DFT results

Task: estimate the LDA result for MgPdAgIn (F-43m).
Answer: formation energy from the elements -0.46 eV/atom

Task: estimate the PBEsol result for Cd2SnSiP4 (I-42m).
Answer: formation energy from the elements -0.11 eV/atom

Task: estimate the rSCAN result for CdRhPdZn (F-43m).
Answer: formation energy from the elements -0.37 eV/atom

Q: What does PBEsol give for Zr3Co4Ge4 (Immm)?
A: The formation energy from the elements is -0.72 eV/atom.

Q: What does PBEsol give for VNi2Si3 (P-4m2)?
A: The formation energy from the elements is -0.41 eV/atom.

Task: estimate the r²SCAN+D4+SOC result for InAl3P2Sb2 (R3m).
Answer: formation energy from the elements -0.36 eV/atom

Task: estimate the r²SCAN result for Ba2SrPbTeS3 (Pm).
Answer: formation energy from the elements -1.90 eV/atom

Q: What does r²SCAN-L give for In2Ga3P4As (R3m)?
A: The formation energy from the elements is -0.37 eV/atom.

Task: estimate the PET-MAD-S 1.6 (machine-learned potential) result for yttrium sulfide fluoride (Pnma).
Answer: formation energy from the elements -3.36 eV/atom

Task: estimate the r²SCAN+SOC result for RbMg4P2Bi (R-3m) (remark: doubtful: it includes the strain energy of another functional's geometry).
Answer: formation energy from the elements -0.62 eV/atom

Q: What does MS0 give for K2TiNbO6 (Fm-3m)?
A: The formation energy from the elements is -2.58 eV/atom.

Q: What does r²SCAN give for W2Mo2Ge3Si5 (P4mm)?
A: The formation energy from the elements is -0.21 eV/atom.

Task: estimate the SevenNet-0 (machine-learned potential) result for V6CoPd (Pm-3).
Answer: formation energy from the elements -0.15 eV/atom

Q: What does LDA give for Sb3AsO4F4 (P1) (remark: doubtful: it includes the strain energy of another functional's geometry)?
A: The formation energy from the elements is -1.96 eV/atom.

Task: estimate the PET-OMat-S (machine-learned potential) result for GeSi5C6 (P3m1).
Answer: formation energy from the elements -0.15 eV/atom

Q: What does SevenNet-0 (machine-learned potential) give for InGa2AlSb4 (R3m)?
A: The formation energy from the elements is -0.14 eV/atom.